Formula, Space group, Case, Theory, VBM depth below vacuum [eV], experiment
ZrHf2Se6, "P-31m, trigonal", "freestanding sheet, 4-layer-thick film", DFT-LDA, 5.69, -
rock-salt KCl, Fm-3m, "(110) surface, 13.3 Å film", DFT-LDA, 5.78, KCl (Fm-3m): ionisation energy 8.72 eV (photoelectric threshold)